compound & space group & system & functional & calculated minimum direct band gap [eV] & measured \\
\hline
TiSiC₂ & P6₃mc & ε_[11̄00] = -4.5%, uniaxial & GLLB-SC & 1.641 & - \\
cubic lanthanum sesquioxide & - & - & DFT-PBE & 3.695 & La2O3 (C-form, Ia-3): optical gap 5.6 eV (film, onset of strong absorption, UV absorption edge) \\
1T-SnSe2 & P-3m1 & +0.5% uniaxial strain along [11-20] & GW (G0W0 from PBE) & 1.265 & unstrained SnSe2 (CdI2 type, P-3m1): smallest direct gap 1.62 eV (single crystal, 300 K, forbidden direct transitions, optical absorption edge) \\
wurtzite gallium mononitride & P6₃mc & under biaxial strain of -1.5% in the (112̄0) plane & DFT (LDA) & 1.829 & unstrained GaN (P63mc): band gap 3.39 eV (bulk) \\
La₂LuAl₃O₉ & P3̄m1 & - & DFT-PBE & 3.610 & - \\
AgCd₂AlS₄ & Pmn2₁ & under biaxial strain of +3% in the (001) plane & HSE06@PBE & 2.558 & - \\
Al6PAs3Sb2 & Pmm2 & +2.4% uniaxial strain along [010] & DFT-PBE & 0.687 & - \\
platinum disulphide & - & two-dimensional crystal & DFT-PBEsol & 1.916 & - \\
Na₅Cl₄Br & R3̄m & - & DFT-PBEsol & 4.159 & - \\
Pb₃ZrTi₂O₉ & P4mm & under biaxial strain of +2% in the (001) plane & hybrid DFT (HSE06) & 3.093 & - \\
KLaSn₂O₆ & P4/mmm & biaxially strained by +2.4% in the (001) plane, cell otherwise fixed & revPBE & 1.628 & - \\
anhydrous calcium sulfate & Pmn2₁ & - & DFT-PBEsol & 5.836 & - \\